According to DFT (r2SCAN), an O atom (bonded to 2 In, 1 Ga and 1 Zn; 2.93 Å from the defect) at interstitial H (charge -1; as H on metal; nearest metals Zn at 1.6 Å, In at 1.9 Å, Zn at 2.9 Å, In at 3.1 Å and Ga at 3.2 Å) in amorphous InGaZnO4 (cooled at 270 K/ps) (remark: such values missed their lab check; a learned potential made the glass; usually not the lowest form at this charge; the sign means little, as η is near 1) has a quadrupole coupling C_Q of ¹⁷O of 1.79 MHz and a field-gradient asymmetry η of 0.93.
According to LAK on r²SCAN geometries, an O atom (bonded to 4 In at 2.15 to 2.25 Å) in In-Ga-Zn oxide (amorphous, 3:1:2 metal atomic ratio) (defect-free, melt-quenched sample 1) (remark: such values missed their lab check; a learned potential made the glass) has a quadrupole coupling C_Q of ¹⁷O of -2.82 MHz.
At the LAK on r²SCAN geometries level, an O atom (bonded to 2 Ga and 1 Zn; 3.81 Å from the defect) at an O vacancy holding one H (charge -1; as H on metal; the missing O was bonded to 2 In and 1 Ga; nearest metals Ga at 1.8 Å, In at 1.8 Å, In at 2.0 Å, Ga at 3.2 Å and Ga at 3.2 Å) in In-Ga-Zn oxide (amorphous, 1:3:2 metal atomic ratio) (remark: such values missed their lab check; a learned potential made the glass; it may ionize in a larger cell; metals trap two of the electrons, and in HSE06 such forms are almost never as stable as charge +1) shows a quadrupole coupling C_Q of ¹⁷O of 4.91 MHz.
At the LAK on r²SCAN geometries level, an O atom (bonded to 3 In and 1 Ga; 3.71 Å from the defect) at an O vacancy holding two H (charge 0; as two H on metals; the missing O was bonded to 3 In; nearest metals In at 1.7 Å, In at 2.3 Å, In at 2.3 Å, In at 3.1 Å and In at 3.6 Å) in amorphous In-Ga-Zn oxide (In:Ga:Zn = 10:1:1) (remark: such values missed their lab check; a learned potential made the glass) shows a quadrupole coupling C_Q of ¹⁷O of 1.99 MHz.
At the DFT (r2SCAN) level, an O atom (bonded to 3 In and 1 Ga at 1.98 to 2.25 Å) in amorphous In-Ga-Zn oxide (In:Ga:Zn = 3:1:1) (defect-free, quenched sample 1) (remark: such values missed their lab check; a learned potential made the glass) shows a quadrupole coupling C_Q of ¹⁷O of 2.22 MHz and a field-gradient asymmetry η of 0.66.
According to LAK on r²SCAN geometries, an O atom (bonded to 1 Ga and 3 Zn; 2.90 Å from the defect) at an O vacancy holding one H (charge -1; as H on metal; the missing O was bonded to 4 Zn; nearest metals Zn at 1.9 Å, Zn at 2.1 Å, Zn at 2.1 Å, Zn at 2.8 Å and Zn at 3.0 Å) in In-Ga-Zn oxide (amorphous, 1:1:4 metal atomic ratio) (remark: such values missed their lab check; a learned potential made the glass; it may ionize in a larger cell; metals trap two of the electrons, and in HSE06 such forms are almost never as stable as charge +1) has a quadrupole coupling C_Q of ¹⁷O of 2.11 MHz.
At the LAK on r²SCAN geometries level, an O atom (bonded to 2 In and 2 Zn; 3.70 Å from the defect) at interstitial H (charge +1; as a hydroxyl; nearest metals Zn at 2.4 Å, Ga at 2.5 Å, In at 2.7 Å, Zn at 2.8 Å and Ga at 3.1 Å) in amorphous In-Ga-Zn oxide (In:Ga:Zn = 2:1:1) (remark: such values missed their lab check; a learned potential made the glass; the sign means little, as η is near 1) shows a quadrupole coupling C_Q of ¹⁷O of -2.56 MHz.
According to HSE06 on r²SCAN geometries, an O atom (of a hydroxyl; neighbours Zn at 2.04 Å (which has 4 O), In at 2.23 Å (5 O), In at 2.41 Å (4 O); H at 0.984 Å; 0.98 Å from the defect) at interstitial H (charge -1; as a hydroxyl; nearest metals Zn at 2.6 Å, In at 2.7 Å, In at 2.7 Å, Zn at 2.9 Å and In at 2.9 Å) in In-Ga-Zn oxide (amorphous, 2:1:2 metal atomic ratio) (remark: such values missed their lab check; a learned potential made the glass; it may ionize in a larger cell; metals trap two of the electrons, and in HSE06 such forms are almost never as stable as charge +1) has a quadrupole coupling C_Q of ¹⁷O of -5.72 MHz and a field-gradient asymmetry η of 0.30.